Crystal	Space group	Functional	Formation energy [eV per atom]
Mg2Y2BaC3	I4/mmm, no. 139	r2SCAN	0.2
AlTi3P4	P6_3/mmc, no. 194	r²SCAN+rVV10	-1.0